Computed values

anatase TiO2:Sr (1 Sr replacing Ti, 1 O vacancy, 12-formula-unit cell), lowest arrangement found, stress-free, space group P1, the ideal anatase cell's axes a ≤ b / DFT-LDA (remark: the same calculation in r2SCAN+rVV10 missed its lab check; the anatase cell is partly reconstructed) / a-axis soft-mode frequency 259 cm^-1 / ω_soft (E ∥ b) 62 cm^-1 / polar soft-mode frequency ωSM along c 337 cm^-1 / fractional soft-mode contribution to ε_ion along a 0.09 / b-axis soft-mode contribution normalized to the b-axis ionic dielectric constant 0.11 / relative contribution of the soft mode to the lattice dielectric constant along c 0.09
SrTiO3 (perovskite, 8 f.u.) with 1 Zn-for-Ti and 2 Ta-for-Ti substitutions, lowest arrangement found, stress-free, space group P1, pseudocubic axes a ≤ b ≤ c / r²SCAN+rVV10 (remark: this method missed its lab check; the cell is polar, so this may be a frozen ferroelectric's response; its symmetry isn't settled; omits the quantum motion that keeps real SrTiO3 non-polar) / a-axis soft-mode frequency 94 cm^-1 / ω_soft (E ∥ b) 20 cm^-1 / polar soft-mode frequency ωSM along c 144 cm^-1 / fractional soft-mode contribution to ε_ion along a 0.35 / b-axis soft-mode contribution normalized to the b-axis ionic dielectric constant 0.12 / relative contribution of the soft mode to the lattice dielectric constant along c 0.17
SrTiO3 crystallized in a perovskite lattice, (110) film at +0.5% biaxial strain, space group Cc, pseudocubic axes a ≤ b / DFT (PBEsol) (remark: the same calculation in r2SCAN+rVV10 missed its lab check; functionals disagree on how polar it is; the cell is polar, so this may be a frozen ferroelectric's response; r2SCAN+rVV10 missed a lab check of how strain shifts anatase's soft mode; omits the quantum motion that keeps real SrTiO3 non-polar) / a-axis soft-mode frequency 42 cm^-1 / ω_soft (E ∥ b) 42 cm^-1 / polar soft-mode frequency ωSM along c 31 cm^-1 / fractional soft-mode contribution to ε_ion along a 0.12 / b-axis soft-mode contribution normalized to the b-axis ionic dielectric constant 0.13 / relative contribution of the soft mode to the lattice dielectric constant along c 0.30
perovskite SrTiO3 with 1 Ga for Ti and 1 interstitial H in 8 formula units, lowest arrangement found, stress-free, space group Pm, pseudocubic axes a ≤ b ≤ c / r²SCAN+rVV10 (remark: this method missed its lab check; functionals disagree on whether it's polar; the cell is polar, so this may be a frozen ferroelectric's response; its symmetry isn't settled; omits the quantum motion that keeps real SrTiO3 non-polar) / a-axis soft-mode frequency 115 cm^-1 / ω_soft (E ∥ b) 115 cm^-1 / polar soft-mode frequency ωSM along c 17 cm^-1 / fractional soft-mode contribution to ε_ion along a 0.18 / b-axis soft-mode contribution normalized to the b-axis ionic dielectric constant 0.26 / relative contribution of the soft mode to the lattice dielectric constant along c 0.99